compound, case, theory, remark, Si-H bond length (charge state 0) [Å], harmonic Si-H stretch wavenumber (charge state 0) [cm-1], anharmonic Si-H stretch wavenumber (charge state 0) [cm-1], harmonic Si-D stretch wavenumber (charge state 0) [cm-1], anharmonic Si-D stretch wavenumber (charge state 0) [cm-1]
a Si vacancy with added H near the interface of Si4O5N2 on Si(001), 3.4 Å into the Si from interface 1, r²SCAN, one site in one model; this method missed its lab check, 1.490, 2135, 2037, 1536, 1486